Simulation summary

| Formula | Space group | Case | Method | Substitution energy E_sub [eV] |
|---|---|---|---|---|
| ordered In0.5Ga0.5Se | #187 | point defect Pb_In, on 1 of 8 sublattice sites | SevenNet-0+D3(BJ) (machine-learned potential) | 0.56 |
| ordered GeS1.5Se0.5 | - | point defect Cl_S (site 2 of 3) in a sheet, on 1 of 18 sublattice sites | PET-MAD-S 1.6 (machine-learned potential) | -1.05 |
| BeZn4SeTe4 | #8 | point defect Sb_Zn (site 4 of 4), on 1 of 12 sublattice sites | DFT (PBEsol) | 2.65 |
| ordered Ge0.875Si0.125 | #146 | point defect In_Si, on 1 of 4 sublattice sites | PET-OMAD-S (machine-learned potential) | 0.06 |